free-standing (111) slab of nonpolar orthorhombic (Pbcn) ZrO2 with 5 cation layers, 2 O removed from each face of the 48 Å² slab cell with 2 F added for each one, indexed using cell edges of 5.0, 5.6 and 5.2 Å; one-shot HSE06 on r2SCAN+rVV10 orbitals and geometries (remark: not checked against measurements; the Pbcn crystal isn't quite a minimum); γ_surf (mean of both faces, relative to the crystal and free HF and H2O at 0 K) -0.32 J/m2; E_form referenced to monoclinic P21/c bulk and free molecular HF and H2O at 0 K 12.6 meV per cation; ΔE per O → 2 F exchange vs. the bare slab (HF in, H2O out, negative if favorable) -2.314 eV; ΔIP vs. bare film (bulk VBM reference, mean of both surfaces) 1.45 eV
a free-standing (-111) film of 8 cation layers cut from monoclinic (P21/c) Hf0.5Zr0.5O2, Hf and Zr in alternate planes, in-plane lattice relaxed, with areas as cut, bare; r2SCAN on r2SCAN+rVV10 geometries (remark: not checked against measurements); γ_surf (mean of both faces) 1.19 J/m2; ΔE vs. bulk monoclinic (P21/c) 204.2 meV per cation; size of the vacuum-level shift from one face to the other 0.05 eV
a free-standing (101) film of 5 cation layers cut from tetragonal (P42/nmc) HfO2, indexed on a 3.6 × 3.6 × 5.2 Å cell, with 1 HCl taken up on each face per 45 Å² cell; LDA on r2SCAN+rVV10 geometries (remark: not checked against measurements); γ_surf (mean of both faces, relative to the crystal and free HCl at 0 K) 0.66 J/m2; E_form from bulk monoclinic P21/c and free molecular HCl at 0 K 299.3 meV per cation; parent bulk phase energy with the monoclinic (P21/c) bulk set to zero 114.6 meV per cation; total-energy change on adsorption per HCl added to the pristine slab (negative if stabilizing) -2.275 eV
VSi2 (10-12) [P6_222, no. 180], outer planes as cut: Si/VSi/V/VSi at depths of 0.0/0.4/0.8/1.2 Å; r2SCAN+rVV10//rev-vdW-DF2 (remark: not checked against measurements); γ_surf (at mid-range chemical potentials) 2.98 J/m2